Simulation summary

Compound, Symmetry, Theory, CBM effective mass [m₀]
In2F3, "C2/m, No. 12", r²SCAN, 0.65
BaCa2V2O8, R-3, r²SCAN, 7.90
ScTaCo2Bi2, "Pmn2_1, No. 31", r²SCAN, 1.40
Y2Sc4Te9, "P-3c1, No. 165", r2SCAN+rVV10, 1.70